First-principles data

HSE06 gives CH5S (Cc, no. 9) a calculated energy gap of 0.0 eV.

r²SCAN gives Sc6MnCu5 (Immm, no. 71) a calculated energy gap of 0.0 eV.

r²SCAN gives Y2Au4GaAl3 (P-4m2, no. 115) a calculated energy gap of 0.0 eV.

HSE06 gives SrCuMnSe3 (P21/m, no. 11) a calculated energy gap of 0.0 eV.

HSE06 predicts that K6Po2O (P-3m1, no. 164) has a calculated energy gap of 2.1 eV.

HSE06 predicts that Co2O3F (Cmce) has a calculated energy gap of 0.9 eV.

HSE06 gives C22H16N2O8 (P-1, no. 2) a calculated energy gap of 3.2 eV.

HSE06 predicts that K3SnIrCl8 (Pmn21) has a calculated energy gap of 3.1 eV.

HSE06 gives GdAu2O4 (C2/c, no. 15) a calculated energy gap of 1.9 eV.

HSE06 gives potassium tantalum fluoride (Pnma, no. 62) a calculated energy gap of 8.0 eV.

r²SCAN predicts that Cr2Ni3Pt3 (Pmmm, no. 47) has a calculated energy gap of 0.0 eV.

HSE06 gives ScIn(BO3)2 (R-3, no. 148) a calculated energy gap of 6.0 eV.

HSE06 gives VOBrCl (C2) a calculated energy gap of 2.8 eV.

r²SCAN predicts that Zr6NbRh5 (Immm, no. 71) has a calculated energy gap of 0.0 eV.

HSE06 gives strontium magnesium diphosphate (P21/c, no. 14) a calculated energy gap of 7.4 eV.

HSE06 gives Ba2PbYbO6 (P-1, no. 2) (remark: HSE06 closes the semilocal gap, though in our runs on magnetic salts it nearly always widened so narrow a gap, so its electrons may have settled in another state) a calculated energy gap of 0.0 eV.

r²SCAN predicts that La2MgCu4Ga3 (P-4m2, no. 115) has a calculated energy gap of 0.0 eV.

HSE06 gives Ba2MgRe2N6 (R-3m, no. 166) a calculated energy gap of 2.5 eV.

HSE06 predicts that PbBi2Te2S2 (R-3m, no. 166) has a calculated energy gap of 0.8 eV.

HSE06 gives CaNp(PO4)2 (C2) a calculated energy gap of 3.5 eV.

r²SCAN+rVV10 predicts that Ag5BiTe4 (Pmmn, no. 59) has a calculated energy gap of 0.2 eV.

HSE06 gives BaZnMnF6 (P312, no. 149) a calculated energy gap of 4.8 eV.

HSE06 gives Ba2CrNbO6 (P63/mmc, no. 194) a calculated energy gap of 3.2 eV.

HSE06 gives YbZnF4 (P21/c, no. 14) a calculated energy gap of 0.3 eV.

r²SCAN gives CaLaZnIn (F-43m, no. 216) a calculated energy gap of 0.0 eV.

HSE06 gives Cs2LaGdO4 (P-3m1, no. 164) a calculated energy gap of 4.2 eV.

HSE06 gives Na3LiTl4Br8 (R-3m, no. 166) a calculated energy gap of 3.2 eV.

HSE06 predicts that Y6PtI10 (P-1, no. 2) has a calculated energy gap of 1.1 eV.

GW (G0W0@r²SCAN) gives DyBi2O4Cl (P4/mmm, no. 123) (remark: 4f levels left out) a calculated energy gap of 2.9 eV.

HSE06 predicts that Na4Y3ScO8 (R-3m, no. 166) has a calculated energy gap of 5.9 eV.

GW (G0W0@r²SCAN) predicts that NbSiO4 (I41/amd, no. 141) has a calculated energy gap of 2.4 eV.

HSE06 gives C17H14Cu2I2NP (P-1, no. 2) a calculated energy gap of 2.8 eV.